ordered Hg0.5Mg0.5Te [No. 186] by MACE-MPA-0 (machine-learned potential) → mean atomic volume 36 Å3/atom
AsNbTe4, sheet by r²SCAN (remark: doubtful) → work function φ 4.6 eV
L12 Ni3Pt [No. 221] by r²SCAN → net spin moment 0.7 Bohr magnetons per atom [expt.: saturation moment per atom = 0.415 μB (Cu3Au type, 0 K, ordered state)]
Al2O3 [R3m], +2.4% uniaxial strain along [0001] by rigid-ion Morse (force field) → total energy per atom referenced to zero strain 4.551 meV/atom, stress along the uniaxial loading direction (positive for tension) 6.694 GPa